First-principles data

compound, symmetry, system, theory, remark, energy of substitution [eV]
V3Mo2Pd, P4/mmm, "Fe substituting for V (next to 4 Mo, 4 Pd and 6 V), 1 in 12", HSE06, doubtful: it includes the strain energy of another functional's geometry, -0.99
SbTe, No. 164, "manganese substitutional on antimony (Mn_Sb) (site 1 of 3), substitution level 1/18", r²SCAN+rVV10, doubtful, -0.63
SnAlGa5, No. 123, "lead substitutional on tin (Pb_Sn), substitution level 1/4", r²SCAN-L, doubtful: it includes the strain energy of another functional's geometry, -0.01
CrMo2TaN2, No. 99, "tungsten substitutional on tantalum (W_Ta), substitution level 1/4", r2SCAN, doubtful: it includes the strain energy of another functional's geometry, 2.06
cubic Y2O3, Ia-3, "Ta substituting for Y (site 1 of 2), 1 in 16", MACE-MPA-0+D3(BJ) (machine-learned potential), -, 2.65
L21 AlCo2Ti, -, "gallium substitutional on aluminum (Ga_Al), substitution level 1/8", PBEsol, -, 0.29
AlIn4P3Sb2, No. 119, "titanium substitutional on indium (Ti_In) (next to 4 P), substitution level 1/12", HSE06, -, -0.40
manganese aluminum, No. 123, "gold substitutional on aluminum (Au_Al), substitution level 1/16", PET-OMat-S (machine-learned potential), -, 0.83
lutetium scandate, No. 194, "yttrium substitutional on scandium (Y_Sc), substitution level 1/6", mBEEF, -, 0.12
copper(I) nitride, No. 221, "arsenic substitutional on copper (As_Cu), substitution level 1/24", PET-OMAD-S (machine-learned potential), -, 2.08
Au2BrI, Cmme, "Zn substituting for Au (6-fold site), 1 in 16", OFR2, doubtful: it includes the strain energy of another functional's geometry, 0.09
monoclinic tantalum ditelluride, No. 12, "arsenic substitutional on tellurium (As_Te) (site 2 of 3), substitution level 1/18", r2SCAN, doubtful: it includes the strain energy of another functional's geometry, 0.34
TiNbCo6, Fm-3m, "Zr substituting for Ti, 1 in 4", HSE06, doubtful: it includes the strain energy of another functional's geometry, 0.40
sulphotsumoite (Bi3Te2S), -, "silicon substitutional on bismuth (Si_Bi) (next to 3 Bi), substitution level 1/18", HSE06+D3(BJ), doubtful: it includes the strain energy of another functional's geometry, 1.11
In3Ga2AlSb6, P-4m2, "B substituting for Ga, 1 in 4", r2SCAN, -, 2.15
beta-HgS, F-43m, "Zr substituting for Hg, 1 in 16", LDA, doubtful: it includes the strain energy of another functional's geometry, -1.55
SnGe5, No. 25, "phosphorus substitutional on germanium (P_Ge) (site 4 of 7), substitution level 1/20", LDA, doubtful: it includes the strain energy of another functional's geometry, 0.45
CrHf2Si2, No. 127, "tungsten substitutional on chromium (W_Cr), substitution level 1/6", r²SCAN+rVV10, doubtful: it includes the strain energy of another functional's geometry, -0.55
W2Nb2S5Se3, No. 1, "arsenic substitutional on selenium (As_Se) (site 3 of 3), substitution level 1/6", r²SCAN+rVV10, -, 1.64
InLaOSe2, No. 39, "lutetium substitutional on lanthanum (Lu_La), substitution level 1/8", PBEsol, -, 0.57
Ruddlesden-Popper Ba2ZrO4, I4/mmm, "Lu substituting for Ba, 1 in 10", PET-OMat-S (machine-learned potential), -, -0.33
chalcopyrite CdGeAs2, I-42d, "P substituting for As, 1 in 16", LDA, doubtful: it includes the strain energy of another functional's geometry, -0.02
1T-PtSe2, P-3m1, "Ru substituting for Pt, 1 in 9", PET-OMat-S (machine-learned potential), doubtful: it includes the strain energy of another functional's geometry, 0.67
wurtzite-derived Zn2PN3, -, "arsenic substitutional on nitrogen (As_N) (next to 1 P), substitution level 1/18", r2SCAN, -, 3.45